Computed values

SnSi2CGe2 in Imm2, (1 0 0) facet, 3.8 Å thick / DFT (PBEsol) (remark: doubtful: it includes the strain energy of another functional's geometry) / γ_surf 0.93 J/m^2